compound, symmetry, case, theory, result, measured
HfTaSe2Te2, -, "sheet, +4% uniaxial strain along a shortest lattice vector, other dimensions held", GGA-PBEsol, "density of states within about 0.2 eV of the Fermi level 0.476 states/eV per atom; energy relative to the unstrained cell 12.50 meV/atom; uniaxial stress, positive in tension 2.483 N/m", -
GeSi3C3Sn, P3m1, +0.8% uniaxial strain along [11-20], revTPSS, density of states within about 0.2 eV of the Fermi level 0.129 states/eV per atom, -
germanium-IV, -, -, GGA-PBE, density of states within about 0.2 eV of the Fermi level 0.197 states/eV per atom; shear modulus (Hill average) 37.37 GPa; Young's modulus (Hill average) 92.34 GPa; energy relative to the lonsdaleite structure 119.3 meV/atom; Poisson's ratio (Hill average) 0.235; Vickers hardness (empirical estimate) 5.643 GPa, "Ge (Fd-3m): shear modulus 56.46 GPa, Young's modulus 128 GPa, Poisson's ratio 0.273 (300 K), microindentation hardness 7.644 GPa"
C49 titanium disilicide, #63, uniaxial strain ε = +1.5% along [010], GGA-PBE, density of states within about 0.2 eV of the Fermi level 0.262 states/eV per atom, -
NbTa2TiC4, #65, -, GGA-PBE, density of states within about 0.2 eV of the Fermi level 0.338 states/eV per atom, -
SnSi4C3Ge2, #156, at 2.5 GPa, r2SCAN meta-GGA, density of states within about 0.2 eV of the Fermi level 0.128 states/eV per atom, -
PdPtSi4, #166, [1-100]–[0001] shear strain: +4.5%, MS2, density of states within about 0.2 eV of the Fermi level 0.415 states/eV per atom, -
B2 RuTi, -, uniaxial strain ε = +1.2% along [110], GGA-PBE, "density of states within about 0.2 eV of the Fermi level 0.257 states/eV per atom; mean Fermi velocity 7.011 10⁵ m/s; energy relative to the unstrained cell 1.451 meV/atom; uniaxial stress, positive in tension 2.969 GPa", -
BAs, Fm-3m, -, GFN1-xTB (tight binding), density of states within about 0.2 eV of the Fermi level 0.369 states/eV per atom; mean Fermi velocity 11.12 10⁵ m/s; energy relative to the zinc blende structure 905.4 meV/atom, -
Ni2In-type InCu2, -, -, DFT-LDA, density of states within about 0.2 eV of the Fermi level 0.203 states/eV per atom, -
Ti3HfC3N, #160, "-1.5% equibiaxial strain in (0001), other strain components zero", DFT-LDA, density of states within about 0.2 eV of the Fermi level 0.180 states/eV per atom, -
Sc2PCl, #69, -, LDA (VWN), density of states within about 0.2 eV of the Fermi level 0.757 states/eV per atom, -
GaVS2Se2, P2/m, -, DFT-LDA, density of states within about 0.2 eV of the Fermi level 0.578 states/eV per atom; largest spin moment on one atom 0.000 μB, -
NiPdCoFe3, #99, -, GGA-PBE, density of states within about 0.2 eV of the Fermi level 1.121 states/eV per atom; spin polarisation near the Fermi level -73.54 %; largest spin moment on one atom 2.914 μB, -
SnNiMn5Ge, #38, -, GGA-PBEsol, density of states within about 0.2 eV of the Fermi level 0.864 states/eV per atom; spin polarisation near the Fermi level 11.57 %; largest spin moment on one atom 1.945 μB, -
Sn2Fe3Mo3, #38, uniaxial strain ε = -1.2% along [001], GGA-PBE, density of states within about 0.2 eV of the Fermi level 0.581 states/eV per atom; spin polarisation near the Fermi level 5.11 %; largest spin moment on one atom 2.457 μB, -